- Al2PtCo [R3]: HSE06 (remark: doubtful: it includes the strain energy of another functional's geometry) relative energy E_rel (reference: P21 ordering) 190.3 meV/atom
- SnTa8 [I4/mmm]: PET-OMat-S (machine-learned potential) frequency of the lowest Γ-point optical mode (negative values denote imaginary frequencies) 60.49 cm-1
- CdNi4Hf [F-43m]: PBEsol average DOS within approximately ±0.2 eV of the Fermi level 0.705 states/eV per atom, Voigt–Reuss–Hill shear modulus 85.86 GPa, Hill-averaged Young's modulus 223.8 GPa, single-crystal elastic constant C11 281.9 GPa, single-crystal elastic constant C12 143.6 GPa, single-crystal elastic constant C44 99.19 GPa
- Ge5Si8C [R3m], biaxially strained by -2% in the (0001) plane: r2SCAN length of lattice vector a 3.736 angstrom, length of lattice vector c 66.05 angstrom, ρ 3.743 g cm⁻³, average nearest-neighbour interatomic distance 2.271 angstrom, shortest Si–neighbor distance in the first coordination shell 2.224 angstrom, longest Si bond length in the first coordination shell 2.393 angstrom
- PdPtNi4Mn2 [Pmmm], +2.25% (001) biaxial strain, out-of-plane dimension fixed: PBEsol average DOS within approximately ±0.2 eV of the Fermi level 0.982 states/eV per atom, spin polarization near EF 5.42 %, largest local spin magnetic moment μ_spin 3.455 Bohr magnetons, elastic strain energy 15.43 meV/atom, ⟨σ∥⟩ (tension positive) 8.849 GPa
- CaBi2O6 [P-31m]: WC ΔEf -1.33 eV/atom
- PbCdSSe [P2/m]: PET-OMAD-S (machine-learned potential) average volume per atom 24.1 A^3/atom
- W2MoVTe8 [P3m1]: LDA (remark: doubtful: it includes the strain energy of another functional's geometry) ΔEf -0.13 eV/atom
- RhNi2Cr [P4/mmm]: PBEsol average volume per atom 11.5 A^3/atom
- NbCu3Al [Cmcm]: HSE06 calculated Eg 0.00 eV
- Mo3WTa4 [C2/m]: EAM (force field) average volume per atom 16.7 A^3/atom
- Ni8RhV2 [C2/m]: r2SCAN length of lattice vector a 12.80 angstrom, lattice parameter b 3.525 angstrom, length of lattice vector c 5.603 angstrom, ρ 9.188 g cm⁻³, average nearest-neighbour interatomic distance 2.459 angstrom, lattice parameter β (conventional cell) 105.3 degrees